Computed values

film of PdSi on a-HfO2 by DFT (r2SCAN) (remark: a learned potential made the glass; this method failed a lab check: effective work function on HfO₂) → effective work function 4.106 eV
film of Zr3Ru on a-HfO2 by DFT (r2SCAN) (remark: a learned potential made the glass; this method failed a lab check: effective work function on HfO₂) → effective work function 3.450 eV
film of Al3Y on a-SiO2 by DFT (r2SCAN) (remark: a learned potential made the glass) → effective work function 3.686 eV, work function of the parted electrode 3.305 eV, unrelaxed work of separation 1.309 J/m²
film of largely disordered BeNb on a-HfO2, interfacial oxygen 4.5 nm⁻² by DFT (r2SCAN) (remark: a learned potential made the glass; this method failed its lab check) → effective work function 3.834 eV
largely disordered Cd3Ni on amorphous ZrO2 with 4.5 O/nm² between them by DFT (r2SCAN) (remark: a learned potential made the glass; this method failed its lab check) → effective work function 4.613 eV
film of PtTl on a-HfO2 by DFT (r2SCAN) (remark: a learned potential made the glass; this method failed a lab check: effective work function on HfO₂) → effective work function 4.235 eV
film of LaTc on a-Al2O3 by DFT (r2SCAN) (remark: a learned potential made the glass; this method failed a lab check: effective work function on HfO₂) → effective work function 3.309 eV
film of crystalline W3TaN4 on a-HfO2 by DFT (r2SCAN) (remark: a learned potential made the glass; this method failed its lab check) → effective work function 4.915 eV
film of Ir3Al on a-HfO2 by DFT (r2SCAN) (remark: a learned potential made the glass; this method failed a lab check: effective work function on HfO₂) → effective work function 4.429 eV
largely disordered CaRe on amorphous ZrO2 with 4.5 O/nm² between them by DFT (r2SCAN) (remark: a learned potential made the glass; this method failed its lab check) → effective work function 3.291 eV
crystalline Ti3Mg on amorphous Al2O3 by DFT (r2SCAN) (remark: a learned potential made the glass; this method failed its lab check) → effective work function 3.524 eV
Co3Tc on amorphous ZrO2 by DFT (r2SCAN) (remark: a learned potential made the glass; this method failed a lab check: effective work function on HfO₂) → effective work function 4.406 eV
film of Co3Ga on a-Al2O3 by DFT (r2SCAN) (remark: a learned potential made the glass; this method failed a lab check: effective work function on HfO₂) → effective work function 4.279 eV
film of largely disordered Lu3Nb on a-ZrO2 by DFT (r2SCAN) (remark: a learned potential made the glass; this method failed its lab check) → effective work function 3.466 eV
film of Ta3Mn on a-Al2O3 by DFT (r2SCAN) (remark: a learned potential made the glass; this method failed a lab check: effective work function on HfO₂) → effective work function 3.987 eV
film of crystalline Ta3Ti on a-Al2O3, interfacial oxygen 4.5 nm⁻² by DFT (r2SCAN) (remark: a learned potential made the glass; this method failed its lab check) → effective work function 3.867 eV